Calculated properties

| crystal | space group | system | theory | remark | result | expt. |
|---|---|---|---|---|---|---|
| wurtzite zinc selenide | #186 | - | GGA-PBE | - | Voigt–Reuss–Hill shear modulus 26.68 GPa; VRH Young's modulus 69.23 GPa; elastic stiffness c11 94.61 GPa; elastic stiffness c12 42.37 GPa; elastic stiffness c13 31.33 GPa | ZnSe (F-43m): shear modulus = 29.1 GPa, Young's modulus = 69 GPa |
| ZrPbGeSiO8 | P2 | - | MACE-MPA-0 (machine-learned potential) | - | Voigt–Reuss–Hill shear modulus 72.34 GPa; VRH Young's modulus 190.8 GPa | - |
| Mg2Zn2S3Se | P3m1 | - | GGA-PBEsol | - | Voigt–Reuss–Hill shear modulus 22.13 GPa; VRH Young's modulus 59.46 GPa; elastic stiffness c11 94.38 GPa; elastic stiffness c12 49.49 GPa; elastic stiffness c13 42.54 GPa | - |
| LiCsO | #63 | - | MACE-MPA-0 (machine-learned potential) | doubtful: it relaxed to a cell whose proportions differ from the given one's by over 8% | Voigt–Reuss–Hill shear modulus 4.68 GPa; VRH Young's modulus 12.70 GPa; Poisson's ratio (Hill) 0.356; longitudinal acoustic velocity (polycrystalline average) 2.553 km s⁻¹; aggregate shear-wave velocity V$_{S}$ 1.207 km s⁻¹; Debye temperature from elastic constants 135.1 K | - |
| Zn$_{2}$MgO$_{3}$ | #156 | - | MACE-MPA-0 (machine-learned potential) | - | Voigt–Reuss–Hill shear modulus 44.32 GPa; VRH Young's modulus 118.9 GPa; elastic stiffness c11 203.6 GPa; elastic stiffness c12 95.47 GPa; elastic stiffness c13 78.76 GPa; elastic stiffness c33 214.4 GPa | - |
| indium nitride | #194 | - | PET-OMAD-S (machine-learned potential) | - | Voigt–Reuss–Hill shear modulus 42.82 GPa; VRH Young's modulus 118.0 GPa; ΔE relative to the WZ phase 333.0 meV per atom; Poisson's ratio (Hill) 0.379 | - |
| PdCoFe | #156 | - | MACE-MPA-0 (machine-learned potential) | - | Voigt–Reuss–Hill shear modulus 62.85 GPa; VRH Young's modulus 166.1 GPa; elastic stiffness c11 251.7 GPa; elastic stiffness c12 105.9 GPa; elastic stiffness c13 94.41 GPa; elastic stiffness c33 305.1 GPa | - |
| MnHgS$_{2}$ | #156 | - | DFT-LDA | not the ground state | Voigt–Reuss–Hill shear modulus 14.96 GPa; VRH Young's modulus 41.86 GPa; elastic stiffness c11 90.67 GPa; elastic stiffness c12 61.92 GPa; elastic stiffness c13 52.89 GPa; elastic stiffness c33 106.9 GPa | - |
| ordered Hf$_{0.8}$Ti$_{0.2}$B | #71 | - | PET-OMat-S (machine-learned potential) | - | Voigt–Reuss–Hill shear modulus 67.57 GPa; VRH Young's modulus 178.6 GPa; Poisson's ratio (Hill) 0.322; longitudinal acoustic velocity (polycrystalline average) 5.088 km s⁻¹; aggregate shear-wave velocity V$_{S}$ 2.608 km s⁻¹; Debye temperature from elastic constants 364.0 K | - |
| IrCo3GeSi3 | Pm | - | SevenNet-0 (machine-learned potential) | - | Voigt–Reuss–Hill shear modulus 61.54 GPa; VRH Young's modulus 166.6 GPa; Poisson's ratio (Hill) 0.354; longitudinal acoustic velocity (polycrystalline average) 5.634 km s⁻¹; aggregate shear-wave velocity V$_{S}$ 2.680 km s⁻¹; Debye temperature from elastic constants 384.3 K | - |
| SnPb$_{3}$S$_{4}$ | #123 | - | SevenNet-0 (machine-learned potential) | - | Voigt–Reuss–Hill shear modulus 22.16 GPa; VRH Young's modulus 57.92 GPa; elastic stiffness c11 78.59 GPa; elastic stiffness c12 52.34 GPa; elastic stiffness c13 19.27 GPa; elastic stiffness c33 110.5 GPa | - |
| CdS$_{2}$ | #205 | at the lattice parameters of ZnS$_{2}$ | GGA-PBEsol | - | Voigt–Reuss–Hill shear modulus 33.33 GPa; VRH Young's modulus 93.80 GPa; elastic stiffness c11 237.6 GPa; elastic stiffness c12 134.2 GPa; elastic stiffness c44 24.66 GPa | - |
| Nb2ZrO6 | Immm | - | SevenNet-0 (machine-learned potential) | - | Voigt–Reuss–Hill shear modulus 64.32 GPa; VRH Young's modulus 174.6 GPa; Poisson's ratio (Hill) 0.357; longitudinal acoustic velocity (polycrystalline average) 6.760 km s⁻¹; aggregate shear-wave velocity V$_{S}$ 3.185 km s⁻¹; Debye temperature from elastic constants 482.0 K | - |
| Al$_{3}$As$_{2}$Sb | #156 | at the lattice parameters of Ga$_{3}$As$_{2}$Sb | GGA-PBE | - | Voigt–Reuss–Hill shear modulus 34.92 GPa; VRH Young's modulus 87.29 GPa; elastic stiffness c11 109.7 GPa; elastic stiffness c12 34.10 GPa; elastic stiffness c13 29.07 GPa | - |
| cubic perovskite lead titanate | - | - | GGA-PBE | - | Voigt–Reuss–Hill shear modulus 91.02 GPa; VRH Young's modulus 232.3 GPa; elastic stiffness c11 282.5 GPa; elastic stiffness c12 118.1 GPa; elastic stiffness c44 97.45 GPa | C11 = 234 GPa (cubic paraelectric, 783 K), C44 = 62 GPa (cubic paraelectric, 783 K); PbTiO3 (P4mm): Young's modulus = 81 GPa (298 K) |
| Co2Au | I4/mmm | - | SevenNet-0 (machine-learned potential) | - | Voigt–Reuss–Hill shear modulus 45.53 GPa; VRH Young's modulus 121.4 GPa; elastic stiffness c11 223.9 GPa; elastic stiffness c12 75.59 GPa; elastic stiffness c13 99.51 GPa; elastic stiffness c33 128.3 GPa | - |